* MoCr2B4 in Immm: DFT-r2SCAN shear modulus of elasticity 215 GPa, modulus of elasticity in tension 502 GPa
* Cu2SiSeS2 in Imm2: r²SCAN+rVV10 shear modulus of elasticity 36 GPa, modulus of elasticity in tension 95 GPa
* ScVO3 in Ibca: DFT-r2SCAN shear modulus of elasticity 86 GPa, modulus of elasticity in tension 226 GPa
* BeSiAsP in Cc: DFT-r2SCAN shear modulus of elasticity 70 GPa, modulus of elasticity in tension 168 GPa
* Zr5BN4 in I4/m: DFT-r2SCAN shear modulus of elasticity 164 GPa, modulus of elasticity in tension 401 GPa
* Zr5Sb3O in P6_3/mcm: DFT-PBEsol shear modulus of elasticity 64 GPa, modulus of elasticity in tension 165 GPa
* MgMn2 in P6_3/mmc: DFT-r2SCAN shear modulus of elasticity 50 GPa, modulus of elasticity in tension 114 GPa
* Pt4Ag7 in Cm: DFT-PBEsol shear modulus of elasticity 52 GPa, modulus of elasticity in tension 140 GPa